Formula & Symmetry & Method & Remark & ΔH_mix relative to Cs3Na3As2 (R-3m) and Cs3K3As2 (R-3m) [meV per atom] \\
\hline
Cs3K2NaAs2 & C2/m & PBEsol & doubtful: the cell and its end members may not have kept one structure & -13.03 \\
Cs3KNa2As2 & C2/m & SCAN & doubtful: it includes the strain energy of another functional's geometry & -11.55 \\